Simulation summary

## interstitial H near the interface of SiO2 on relaxed Si0.5Ge0.5(001), 8.6-Å depth in Si$_{0.5}$Ge$_{0.5}$ relative to interface 1, 2 Si first neighbours at q = +1 versus 1 at q = -1
hybrid DFT (HSE06) results
remark: one site in one model; this method missed its lab check
trap energy E$_T$ − E$_V$ for the +1/-1 transition, with respect to the Si$_{0.5}$Ge$_{0.5}$ valence band: 0.37 eV
CTL (+1/-1) depth below the Si$_{0.5}$Ge$_{0.5}$ CBM: 0.56 eV
(+1/-1) charge transition level above the a-SiO$_2$ VBM: 4.66 eV
conduction band minimum of amorphous SiO$_2$ minus the (+1/-1) charge transition level: 2.81 eV